crystal & space group & method & cell volume per atom [Å³/atom] \\
\hline
CaCo₃Si₂ & Imma & r2SCAN meta-GGA & 13.6 \\
half-Heusler ZrRhBi & - & r2SCAN+rVV10 & 21.7 \\
BaSrAl4O8 & Imm2 & r2SCAN meta-GGA & 13.8 \\
BeTeO4 & I-4 & HSE06 hybrid DFT & 15.4 \\